First-principles data

crystal, space group, system, theory, remark, result
ordered AlSb₀.₇₅As₀.₂₅, "P-43m, no. 215", "point defect Cr(Al), ordered phase of the alloy", DD-RSH-CAM, this method missed its lab check, highest stable charge q 0.00 e; minimum stable charge state -1 e
SiClI adsorbed on Sc/Si-terminated ScSi(010) (axes c < a < b), -, -, rev-vdW-DF2, this method missed its lab check, "E_f (vs. HCl(g), SiH₄(g), HI(g), H₂(g)) -3.25 eV"
H-terminated AlN(0001), -, "reaction Ga(C2H5)3(g) + H* → Ga(C2H5)2* + C2H6(g) (exchange with a surface group; the molecule's C atom bonds to the surface group's H atom, and the rest of the molecule stays on the surface) at a surface Al atom, 0.75 ML H coverage, 1.00 nm² surface cell", HSE06-D3(BJ)//r2SCAN+rVV10, not checked against measurements; a higher saddle may lie on the way; a lower path may exist; other bonds change too; the saddle covers only a later part of the step; the saddle covers only part of the step, reverse activation energy from the adsorbed products 2.29 eV
cubic Y₂O₃, -, "Oᵢ-Hf(Y) pair, charge +1, on the Y site with 6 O at 2.25 to 2.33 Å, atom: O with 1 O at 1.49 Å, 1 Hf at 2.13 Å and 2 Y at 2.28 to 2.45 Å, part of the defect", r2SCAN meta-GGA, -, ground-state Bader charge of O -0.74 e; Δq_Bader(O) relative to the pristine bulk 0.73 e
Nd-doped polar orthorhombic ZrO₂ (Pca2₁) with Nd on 6.25% of cation sites and charge-compensating vacancies on 1.56% of O sites, -, "(111) layer under equibiaxial strain of +2%, one Zr₃₀Nd₂O₆₃ special quasi-random cell, domain-wall-free polarization reversal through the tetragonal phase", HSE06 on r2SCAN+rVV10 geometries, the tetragonal structure is distorted; 4f levels left out, calculated energy band gap (at the transition state) 4.9 eV
Ta(CH₃)₃(NH₃)Cl₂* → Ta(CH₃)₃(NH₂)Cl₂* + H* on the N-terminated ε-TaN(10-11) surface, -, -, harmonic transition-state theory on optB88-vdW//rev-vdW-DF2, "the same calculation in rev-vdW-DF2 missed its lab check on barriers; a bond is so stretched that an adsorbate may be little more than its pieces; a pose with a barely broken bond is lower; the barrier may be far too high, as the path may not begin at the reactant's lowest pose; only an estimate, as no saddle converged; further bonds break past the saddle", "common logarithm of the rate constant of the back reaction in s⁻¹ per site, at 300 °C and unit coverages -3.3"
rutile SnO₂, -, "point defect Pd(Sn), charge -1, spin 1/2, about C2h symmetry, nucleus: O with 2 Sn at 1.99 to 2.00 Å and 1 Pd at 2.19 Å, 2.19 Å from the atom with the most spin, mean of 2 alike", r2SCAN on HSE06 geometries, -, e²qQ/h for ¹⁷O 6.44 MHz; Voronoi atomic spin population ρ 0.128 electrons
α-cristobalite SiO2(101) with 4.9 single silanols per nm², -, "surface O atom (bonded to H and Si, and to Al of the adsorbate; level with the adsorbate-free surface's top heavy atom) beside the adsorbed product of the step O-AlMe(OiPr)* → O-AlHMe* + Me2C=O (earlier: AlMe2(OiPr) monomer binds at O-H and loses Me as CH4), coverage 0.61 per nm²", PBEsol ΔSCF on r2SCAN+rVV10 geometries, "its lab check passed, but had no case like this; the product may have lower forms", "O 1s core ionization energy (relative to the vacuum level of the surface with no adsorbate, calibrated using one experimental peak) 539.91 eV; binding energy offset of the oxygen 1s photoemission peak from the substrate's own peak 1.97 eV"
gaseous TeBr, -, name: tellurium monobromide, binary-encounter-Bethe (BEB) theory on Hartree-Fock orbitals with an ωB97M-V threshold, this method missed its lab check, peak value of the total electron ionisation cross-section Q_ion 9.27 Å²
TiSi2, Fddd, "randomly placed Ag atoms on Ti sites, 6.2 per 100 lattice sites, or 19% of the Ti sites", DFT (PBEsol), -, typical Ag–Ag nearest-neighbor distance 4.27 Å; typical dNN(Ag→Ti) 3.12 Å; typical dNN(Ag→Si) 2.58 Å; typical Ti–Ti nearest-neighbor distance 3.19 Å; typical dNN(Ti→Si) 2.52 Å; typical Si–Si nearest-neighbor distance 2.49 Å
MoF₆ on aminated m-HfO₂(001) (3.8 bridging NH₂ and 3.8 bridging OH per nm²), -, "coverage 0.95 per nm², reacted: split into MoF5 (on O) and F (on Hf), 1 Mo-F bond opened", HSE06-D3//r2SCAN+rVV10, "not checked against measurements; the surface is metastable, as it has a lower form; other products may be lower", reactive adsorption energy relative to the gas-phase molecule (negative = exothermic) -2.84 eV
the reaction Rh(Me-amd)(CO)2* → Rh(CH3NC(CH3)NCH2)(CO)2* + H* on Rh(111) precovered with 7.6 CO per nm², -, "1.57 nm² cell, Me-amd: N,N'-dimethylacetamidinate", RPBE//rev-vdW-DF2, any barrier to entering the layer is left out; the top lies below the separated reactants or products, ETS − E(gas-phase reactant) 1.25 eV